DFT results

LAK on r²SCAN geometries predicts that an O atom (bonded to 2 In and 1 Ga; 2.53 Å from the defect) at interstitial H (charge +1; as a hydroxyl; nearest metals In at 2.5 Å, Ga at 2.7 Å, In at 2.7 Å, In at 2.8 Å and Ga at 2.9 Å) in amorphous In-Ga-O with In:Ga = 1:1 (remark: such values missed their lab check; a learned potential made the glass) has a ¹⁷O QCC (C_Q) of 5.13 MHz.
LAK on r²SCAN geometries gives an O atom (bonded to 1 In and 2 Ga at 1.86 to 2.04 Å) in amorphous In-Ga-O with In:Ga = 1:5 (non-defective cell, melt-quench realization 7) (remark: such values missed their lab check; a learned potential made the glass) a ¹⁷O QCC (C_Q) of 4.80 MHz.
rev-vdW-DF2 with HSE06 band edges gives substitutional iron on the hafnium site in o-hafnium(IV) oxide [Pca2₁, #29] (using elemental reference phases for the atomic chemical potentials) (remark: not checked against measurements) an energy of defect formation with the Fermi level at the gap centre of 7.10 eV and a q minimizing the formation energy E_f(q) at EF = Eg/2 above the VBM of -1 e.
harmonic transition-state theory on RPBE//rev-vdW-DF2 gives the surface step Co(CO)₄(ads) → Co(CO)₃(ads) + CO(ads) on Co/Si-terminated CoSi(100) with a preadsorbed N(CH₃)₂ coverage of 2.6 nm⁻² (lateral cell area: 1.17 nm²) (remark: an adsorbed state may be short-lived; it may split as it lands; the barrier may be too high, as the path starts above the reactants' lowest state; the saddle is mainly another motion than the bond's breaking; may be too fast, as any rise to the separated fragments isn't counted) a log₁₀ of the forward rate constant kf (s⁻¹) at 200 °C of 4.4, a log₁₀ of the forward rate constant kf (s⁻¹) at 300 °C of 5.8 and a log₁₀ of the forward rate constant kf (s⁻¹) at 400 °C of 6.8.
r²SCAN ΔSCF on r²SCAN+rVV10 geometries predicts that a surface F atom (bonded to Si, and to Al of the adsorbate; 0.1 Å above the adsorbate-free surface's top heavy atom) beside intact adsorbed AlMe3 on Si(100)-(2×1), with one F on each dimer atom (coverage 0.85 per nm²) (remark: its lab check passed, but had no case like this; at best metastable, as a reacted form is lower) has a F 1s binding energy (referenced to the vacuum level of the adsorbate-free surface, calibrated to one measured line) of 692.57 eV.
rev-vdW-DF2 predicts that subsurface interstitial S in stepped Ir(211) (1.4 S nm⁻², minimum-energy site for 2.15 Å ≤ depth ≤ 4.3 Å) (remark: metastable, as a structure with a displaced host atom lies over 1 eV lower) has a maximal displacement magnitude among host atoms of 0.44 Å and an energy cost of distorting the host lattice of 3.10 eV.
PBEsol + harmonic transition-state theory on rescaled r²SCAN geometries and vibrations gives B migration by the interstitial mechanism in VC [Fm-3m] (remark: not checked against measurements; run without spin, though r2SCAN would give the crystal moments; most of the impurity would be trapped at vacancies, so a measured diffusivity would be lower) a log₁₀[D(100 °C)/(m² s⁻¹)] of -40.5, a log₁₀[D(400 °C)/(m² s⁻¹)] of -25.3, a log₁₀[D(800 °C)/(m² s⁻¹)] of -18.2, an apparent activation energy of the diffusion coefficient at 400 °C of 2.53 eV and a log10 of the diffusion pre-exponential factor D0 (m²/s) at 400 °C of -6.4.
r²SCAN on r²SCAN+rVV10 geometries gives a C atom (bonded to N and 2 C) of intact adsorbed aniline on hydroxylated hexagonal La₂O₃(0001) with a surface OH concentration of 10.0 × 10¹⁴ cm⁻² (areal coverage of 0.83 per square nanometer) (remark: one of several forms of this termination; the surface is metastable, as it has a lower form; a bond of the surface opens) a Bader atomic charge q(C) in the electronic ground state of 0.40 e.
r2SCAN meta-GGA gives substitutional phosphorus on the oxygen site in zincite (zinc monoxide) (overall spin moment 0 μB when the defect charge is +7, 1 μB when it is +6) (remark: it has rearranged away from the named sites; the same atoms are lower as another defect; an unsure charge correction; one charge would lose its carrier to a band) an offset ΔQ of the potential energy curve minima for charge states +7 and +6 of 9.27 amu^½ Å and a largest atom displacement on changing charge state, +7/+6 of 0.75 Å.
r2SCAN meta-GGA gives an O atom (bonded to 1 Ga and 3 Zn; 3.35 Å from the defect) at an O vacancy (charge 0; the missing O was bonded to 1 Ga and 3 Zn; nearest metals Zn at 1.6 Å, Zn at 1.7 Å, Ga at 1.8 Å, Zn at 2.3 Å and Zn at 3.5 Å) in amorphous Ga-Zn-O with Ga:Zn = 1:2 (remark: not checked against measurements; a learned potential made the glass; with the core hole its sign may differ) an O 1s XPS binding energy shift (initial-state approximation) referenced to the mean of all O sites in the defect-free film of -0.08 eV and an O 1s binding energy shift without final-state effects, relative to the same atom in the absence of the defect of -0.27 eV.
r²SCAN on HSE06 geometries gives a sulfur–hydrogen defect pair (S_N–Hᵢ) in BN (boron nitride) [F4̄3m, #216] (charge +1, spin 1/2, about Cs symmetry, nucleus: B with 4 N at 1.53 to 1.59 Å, 2.21 Å from the atom with the most spin, mean of 2 alike) (remark: this charge is never the stable one) a boron-11 quadrupole coupling constant (QCC) of -0.47 MHz and an integrated spin magnetization in the atom's Voronoi volume of 0.018 electrons.
r²SCAN+rVV10 gives a shorted capacitor of wurtzite Al0.86Sc0.14N (0001) between Mo-ended MoN(0001) electrodes (8 cation planes thick, ordered alloy with zigzag chains of the rarer cation, NiAs-type MoN strained to fit the film, abrupt single-domain model, at the interface that the polarization points toward) (remark: not checked against measurements) a distance between the film's outermost cation plane and the first electrode plane of 2.59 Å, a buckling of the interfacial electrode plane of 0.29 Å, a net charge of the nearer electrode half by Bader partitioning, normalised to interface area of -3.57 e/nm², an average net Bader charge of the outermost N in the film of -2.31 e and a max. height of film N above the film's terminating cation layer of -0.43 Å.